tetragonal Zr4NiSn (space group I422, No. 97) | MACE-MPA-0 (machine-learned potential) | shear modulus (VRH average) 36.25 GPa | E_VRH 97.88 GPa | elastic modulus C11 157.8 GPa | elastic modulus C12 105.0 GPa | elastic modulus C13 74.93 GPa | elastic modulus C33 156.5 GPa
orthorhombic Cd5Hg2S6Se (space group Imm2, No. 44) | PET-OMat-S (machine-learned potential) | shear modulus (VRH average) 16.80 GPa | E_VRH 45.37 GPa | νH 0.350 | polycrystalline longitudinal elastic wave velocity vl 3.660 km s⁻¹ | S-wave velocity of the polycrystalline material 1.757 km s⁻¹ | Debye temperature derived from elastic moduli 196.3 K